We ran RPBE//rev-vdW-DF2 on the reaction HCHO* → HCO* + H* on Ir(111) precovered with 2.5 Me-amd per nm² (1.61 nm² cell, Me-amd: N,N'-dimethylacetamidinate) (remark: the clean surface's value is doubtful; the clean surface's cell may differ in width) and found that its transition-state destabilisation relative to the clean surface, both energies referenced to the gas (positive = less stable) is -0.04 eV.